Simulation summary

Al5Ni4Ti (P4/mmm, tetragonal), (110)-oriented surface, 6.0 Å slab
functional: r2SCAN
DOS within ~0.2 eV of E_F: 0.634 states/eV per atom